clean Co(0001) vs. amorphous HfO2 with 6.7 OH/nm², initial uptake of tetrakis(dimethylamido)hafnium after the inhibitor acetylacetone (enol) (100 Pa; a layer with a one-molecule gap in each cell wherever it stays), precursor at 10 Pa by transition-state theory on rev-vdW-DF2//r2SCAN+rVV10 (no better than guessing on published processes) (remark: this method missed its lab check on sticking probabilities; first steps on ideal surfaces, not a film's selectivity; one patch of a glass that a learned potential made; the limits are for a further step that takes 1 s or no time; this approach missed its lab check on selectivity; uptake on Co(0001) may be too high; uptake on HfO2 is rough) -> lower bound on the base-10 logarithm of the uptake rate on Co(0001) relative to HfO2 at 150 °C 3.2, lower bound on the base-10 logarithm of the uptake rate on Co(0001) relative to HfO2 at 250 °C 2.8, upper bound on log10 of the uptake-rate ratio, Co(0001) to HfO2, at 150 °C 12.7, upper bound on log10 of the uptake-rate ratio, Co(0001) to HfO2, at 250 °C 10.4